Calculated properties

compound	case	method	remark	result
Si(OH)3-NHSiH3 + H3O⁺ acid hydrolysis reaction in water (Si–N cleavage, silicon nitride cluster model)	4 further explicit waters, etchant at 1 mol/L, associative path	r2SCAN-D4/SMD//B3LYP-D4	this method missed its lab check; ωB97M-V's Si-N barriers are far below those from measured etch rates	Gibbs energy of activation at 25 °C taken as the largest increase from the reactants or any preceding minimum 32.3 kJ/mol; log₁₀(k_TST/s⁻¹) per bond (25 °C, [etchant] = 1 M) 7.1
the aqueous cleavage of the Si-N bond of Si(NH2)3-NHSiH3 (a cluster model of silicon nitride) by water (helped by H3PO4)	3 further explicit waters, etchant at 1 mol/L, an alternative to the lowest path found, associative path	ωB97M-V/C-PCM//B3LYP-D4	this method missed its lab check; ωB97M-V's Si-N barriers are far below those from measured etch rates	Gibbs energy of activation at 25 °C taken as the largest increase from the reactants or any preceding minimum 42.9 kJ/mol
Ge-Ge bond scission of the Ge model cluster GeH(GeH3)(OH)-GeH3 by F⁻ in the presence of NH4⁺ in water	3 further explicit waters, etchant at 1 mol/L, its parts already together, an alternative to the lowest path found, direct path with no adduct	PBE0-D3(BJ)/SMD//B3LYP-D4	this method missed its lab check; ωB97M-V's barriers for Ge and SiGe are far above those from measured etch rates	Gibbs energy of activation at 25 °C taken as the largest increase from the reactants or any preceding minimum 124.8 kJ/mol
the aqueous cleavage of the Si-N bond of Si(NH2)2(OH)-NHSiH3 (a cluster model of silicon nitride) by F⁻	2 further explicit waters, etchant at 1 mol/L, an alternative to the lowest path found, associative path	DLPNO-CCSD(T)/CBS//B3LYP-D4 plus ωB97M-V/SMD solvation	this method missed its lab check; ωB97M-V's Si-N barriers are far below those from measured etch rates	Gibbs energy of activation at 25 °C taken as the largest increase from the reactants or any preceding minimum 64.6 kJ/mol
the aqueous cleavage of the Si-O bond of Si(CH2OH)(OH)2-OSiH3 (a cluster model of a low-k film or a silane's monolayer) by water (helped by H3PO4)	3 further explicit waters, etchant at 1 mol/L, associative path	ωB97M-V/SMD//B3LYP-D4	this method missed its lab check	Gibbs energy of activation at 25 °C taken as the largest increase from the reactants or any preceding minimum 76.1 kJ/mol; log₁₀(k_TST/s⁻¹) per bond (25 °C, [etchant] = 1 M) -0.5; log_10 of the second-order transition-state theory rate constant per bond in M⁻¹ s⁻¹ (25 °C, dilute limit) -0.5
the aqueous cleavage of the Si-Si bond of Si(OH)F-Si on an edge of a ten-atom cage cut from silicon and capped with H, as on a (100) face (a cluster model of silicon) by HF with H3O⁺	3 further explicit waters, etchant at 1 mol/L, its parts already together, associative path	r2SCAN-D4/SMD//B3LYP-D4	this method missed its lab check	Gibbs energy of activation at 25 °C taken as the largest increase from the reactants or any preceding minimum 89.6 kJ/mol; log10 of the per-bond transition state theory rate in s⁻¹ at 25 °C with 1 M preformed etchant complex -2.9
oxidation reaction of GeH(SiH3)2-SiH3 (cluster representation of SiGe) at its Ge–Si bond with the aqueous H2O2/F⁻ system	3 further explicit waters, etchant at 1 mol/L, its parts already together, a second alternative to the lowest path found, multistep oxidation	LC-ωPBE-D3(BJ)/SMD//B3LYP-D4	this method missed its lab check; ωB97M-V's barriers for Ge and SiGe are far above those from measured etch rates	Gibbs energy of activation at 25 °C taken as the largest increase from the reactants or any preceding minimum 113.5 kJ/mol
Si–O bond-breaking reaction between H2O and the organosilicate low-k model compound Si(CH3)(OH)2-OSiH3 in the aqueous phase	1 further explicit water, in pure water, direct path with no adduct	ωB97M-V/C-PCM//B3LYP-D4	this method missed its lab check	Gibbs energy of activation at 25 °C taken as the largest increase from the reactants or any preceding minimum 131.1 kJ/mol; log10 of the reaction rate per bond in 1/s from the Eyring equation for pure water at 25 °C -10.2
Ga-As bond oxidation in an aqueous medium with Br2 as the oxidizing agent (GaAs represented by a Ga(OH)2(H2O)-AsH2 cluster)	3 further explicit waters, etchant at 1 mol/L, an alternative to the lowest path found, multistep oxidation	LC-ωPBE-D3(BJ)/SMD//B3LYP-D4	this method missed its lab check; rough, as a constrained structure stands in for a saddle; the metal has fewer neighbors than in many solids, so may react far more easily than its film; the metal may hold too few waters; ωB97M-V's barriers on metals are below measured ones	Gibbs energy of activation at 25 °C taken as the largest increase from the reactants or any preceding minimum 24.2 kJ/mol
H3PO4-mediated Ge–Se bond scission in the GeSe model cluster GeH2(OH)-SeGeH3 in water	3 further explicit waters, etchant at 1 mol/L, direct path with no adduct	ωB97M-V/C-PCM//B3LYP-D4	this method missed its lab check; rough, as its top isn't a saddle	Gibbs energy of activation at 25 °C taken as the largest increase from the reactants or any preceding minimum 83.3 kJ/mol; log₁₀(k_TST/s⁻¹) per bond (25 °C, [etchant] = 1 M) -1.8
wet chemical oxidation of the Si-Si bond of SiH(OH)2-SiH3 (Si cluster model) with aqueous H2O2	3 further explicit waters, etchant at 1 mol/L, a second alternative to the lowest path found, multistep oxidation	PBE0-D3(BJ)/SMD//B3LYP-D4	this method missed its lab check	Gibbs energy of activation at 25 °C taken as the largest increase from the reactants or any preceding minimum 81.7 kJ/mol
reaction in water in which HF and H3O⁺ jointly split the Hf–N bond of a HfF3-NH2 cluster mimicking an oxidized hafnium nitride surface	3 further explicit waters, etchant at 1 mol/L, its parts already together, a path on which the metal first binds the new group	ωB97M-V/C-PCM//B3LYP-D4	this method missed its lab check; the metal has fewer neighbors than in many solids, so may react far more easily than its film; the metal may hold too few waters; ωB97M-V's barriers on metals are below measured ones	Gibbs energy of activation at 25 °C taken as the largest increase from the reactants or any preceding minimum 55.4 kJ/mol; log10 of the per-bond transition state theory rate in s⁻¹ at 25 °C with 1 M preformed etchant complex 3.1